Calculated properties

* Ti4C2O (space group C2/m), (001) surface: r2SCAN WF 3.94 eV
* Pu2C3-type lanthanum sesquicarbide(211) surface: PET-MAD, on structures that it relaxed and DFT didn't (remark: on the La side of (211), with the saddle 0.92 eV below the gas) energy barrier for dissociating gaseous N2 on the surface from a machine learning force field (MLFF), with structures optimised by the same model 0.00 eV
* MoNi14Si (space group P4/mmm), (101) surface: r2SCAN (remark: on the MoNi7 side of (101), N next to Mo, H to Mo and Ni) dissociation barrier of adsorbed NH3 (r2SCAN) 1.08 eV, NH3 dissociation TS energy (r2SCAN) -0.23 eV
* AuInPd3Zn3 (space group R3m): r2SCAN volume per atom 15.2 A^3/atom
* Cu3O8Sc4 (space group R-3m): r2SCAN volume per atom 13.6 A^3/atom
* Ag9Au17Te (space group Imm2), Te as a dilute alloying solute: r2SCAN impurity solution enthalpy 0.88 eV, enthalpy of solution of the dopant at saturation 1.06 eV, ΔV per solute atom 10.1 Å^3, vacancy–solute binding energy Eb 0.36 eV
* Ac2GeMgO6 (space group R-3), Ru_i center: the study of a defect (r2SCAN, against HSE06's band edges) defect formation energy at mid-gap under the most favorable growth conditions 7.11 eV, E_f(Ru_i) at EF = E_VBM + Eg/2 with μ_Ru at its elemental value 7.11 eV
* Ge5RbY4(010) surface (space group Cmcm): r2SCAN WF 1.84 eV
* Cr3O6Sb (space group P2/c): r2SCAN+U dominant facet family's share of the equilibrium crystal shape (ECS) area 61 %
* GdLiMgN2 (space group P2/m): r2SCAN rigidity modulus 96 GPa, Young's modulus 230 GPa
* Se7TeZn8(110) surface (space group F-43m): r2SCAN (remark: on the ZnSe side of (110), nearest to Se and Zn) dissociation barrier of adsorbed H2 (r2SCAN) 1.28 eV, r²SCAN barrier height Eb for dissociative chemisorption of gaseous H2 1.23 eV, energy of dissociatively adsorbed H2 with adjacent fragments, using the r²SCAN functional 1.12 eV, H2 dissociation TS energy (r2SCAN) 1.23 eV
* Ga2Zn7 (space group P-31m): r2SCAN rigidity modulus 12 GPa, Young's modulus 33 GPa
* CoNi3Ge4 (space group Pm), (011) surface, slab: large: r2SCAN ΔE_H* (r2SCAN) -0.27 eV, ΔE_S* (r2SCAN) -1.12 eV, E_ads(H) − E_ads(S) (r2SCAN) 0.84 eV
* Li2O9Ti4 (space group P-3c1): r2SCAN rigidity modulus 48 GPa, Young's modulus 125 GPa
* TaGeSb (space group P4/nmm), interstitial H: revTPSS (remark: in a cell of 12 atoms) binding energy of a single interstitial H atom -1.31 eV, ΔV on adding one H atom 4.9 Å^3
* CsO7Ta2Y (space group Pmc21): HSE06 computed minimum direct energy gap 4.97 eV, computed electronic band gap Eg with SOC included 4.88 eV, ρ_calc 7.01 g cm⁻³, energy relative to competing phases 26 meV atom⁻¹